Calculated properties

- isolated Hf atom on Ru(0001) precovered with 1 ML of fcc-site H: rev-vdW-DF2 (remark: the same calculation in r2SCAN+rVV10 missed its lab check on metal adatoms; the adatom is metastable, as it's lower once it enters or rearranges the surface) Eb of the adatom relative to the free atom (negative = bound) -5.676 eV
- amorphous InGaZnO4 of low density (4.75 g/cm³), In atom (neighbours O at 2.07, 2.10, 2.11, 2.23, 2.41 and 2.54 Å; nearest metal In at 3.13 Å; 5.54 Å from the defect) at an O vacancy holding one H (charge 0; as H on metal; the missing O was bonded to 3 In; nearest metals In at 2.3 Å, In at 2.3 Å, In at 3.0 Å, Zn at 3.2 Å and Ga at 3.2 Å): DFT (r2SCAN) (remark: a learned potential made the glass; this form is never the stable one in HSE06) Ns↑ − Ns↓ in the atom's PAW sphere 0.003 electrons, on-site p spin magnetisation within the PAW radius -0.001 electrons, d component of the site-projected spin magnetisation (PAW sphere) 0.000 electrons
- reaction CH2C(O)CHCHCHCH* + O* → CH2C(O)CHCHCHC* + OH* on the Pt(111) surface: harmonic transition-state theory on optB88-vdW//rev-vdW-DF2 (remark: the same calculation in rev-vdW-DF2 missed its lab check on barriers) log10 of the site-normalized forward rate constant in s⁻¹ at unit coverages, 200 °C -2.1, log10 of the site-normalized forward rate constant in s⁻¹ at unit coverages, 300 °C 0.5, log10 of the site-normalized forward rate constant in s⁻¹ at unit coverages, 400 °C 2.3, 300 °C reverse rate constant per site at unit coverages, log10(k/s⁻¹) 2.1
- the reactant complex of the gas-phase oxidative addition CoCl2 + CH4 → CoH(CH3)Cl2, quartet: ωB97M-V//ωB97X-D3(BJ) (remark: not checked against measurements) relative enthalpy at 298 K (vs. separated reactants) -6.1 kJ/mol
- gaseous AlMe2(NH3), name: amminedimethylaluminium: G0W0@ωB97X-D3(BJ)//ωB97X-D3(BJ) (remark: not checked against measurements) ionization energy of occupied level 1, counted from the highest, degenerate levels grouped 6.1 eV, ionization energy of occupied level 2, counted from the highest, degenerate levels grouped 9.2 eV, ionization energy of occupied level 3, counted from the highest, degenerate levels grouped 9.5 eV, ionization energy of occupied level 4, counted from the highest, degenerate levels grouped 10.8 eV, ionization energy of occupied level 5, counted from the highest, degenerate levels grouped 11.2 eV, ionization energy of occupied level 6, counted from the highest, degenerate levels grouped 13.0 eV
- reaction Rh(EtCp)(cod)* → Rh(cyclo[C(CHCH3)CHCHCHCH])(cod)* + H* on Rh(211) precovered with 7.9 NH per nm², 1.78 nm² cell, cod: 1,5-cyclooctadiene: r2SCAN+rVV10//rev-vdW-DF2 (remark: the same calculation in rev-vdW-DF2 missed its lab check on clean surfaces' barriers; the slab's lower magnetic state isn't used) activation energy from the adsorbed reactant 0.78 eV
- lone Cr adatom on the bare (010) face of NiSi (space group No. 62 in the Pnma setting, b shortest): transition-state theory on rev-vdW-DF2 with r2SCAN+rVV10's prefactor (remark: the same calculation in r2SCAN+rVV10 missed its lab check on barriers; the adatom is metastable, as it's lower once it enters or rearranges the surface; the thin slab distorts; the surface is metastable, as it has a lower form) hopping rate per path in the second easiest direction at 25 °C 5.1e-13 s⁻¹, hopping rate per path in the second easiest direction at 100 °C 5.9e-08 s⁻¹, hopping rate per path in the second easiest direction at 250 °C 0.035 s⁻¹, hopping rate per path in the second easiest direction at 400 °C 55 s⁻¹
- gaseous Hf(iPr)(NMe2)3, name: tris(dimethylamido)(isopropyl)hafnium: ωB97X-D3(BJ) energy of zero-point vibrations 9.203 eV
- zinc-blende GaAs (F-43m), Si on As's site next to interstitial Li, charge 0, atom: Li with 1 Si at 2.46 Å, 3 As at 2.52 Å and 6 Ga at 2.80 to 2.91 Å, part of the defect: r2SCAN ΔSCF (remark: such values missed their lab check, which had only other elements; one k-point can split like atoms by about 0.3 eV) Li 1s binding energy minus that of lithium substituting for gallium in charge state -2 2.62 eV, initial-state contribution to the Li 1s core-level shift relative to substitutional Li on the Ga site in charge state -2 2.55 eV, final-state screening term in ΔEB(Li 1s) relative to Li_Ga(q = -2) 0.07 eV
- amorphous In-Ga-Zn oxide (In:Ga:Zn = 3:1:1), O atom (bonded to 4 In at 2.13 to 2.59 Å), defect-free, quenched sample 8: HSE06 on r2SCAN geometries (remark: such values missed their lab check; a learned potential made the glass) ¹⁷O C_Q 4.53 MHz
- β-trisilicon tetranitride, O incorporated on the N sublattice (O_N), -1 charged defect at the 2c N site on the threefold rotation axis: HSE06 (partly with r2SCAN force constants) + T-matrix (remark: not checked against measurements; the defect's scattering is probably a little low; a charged defect's resonance can depend on the cell's size; this method makes the pure crystal's conductivity far too high) lowest resonance frequency in phonon scattering from the phase shifts, including broad resonances 5.4 THz
- unpassivated Si(100) reconstructed into asymmetric dimers with p(2×2) periodicity, band of the antisymmetric C-H stretch of CH3 bonded to C (mixed with the antisymmetric C-H stretch of CH3 bonded to N; 8 modes per cell) at the reacting site after the step Hf(NEtMe)4 → Hf(NEtMe)3* + NEtMe*, lateral cell size 1.2 nm²: rev-vdW-DF2 (remark: not checked against measurements; the product may have lower forms) IR band intensity per simulation cell (electric field along the surface normal) 31 km/mol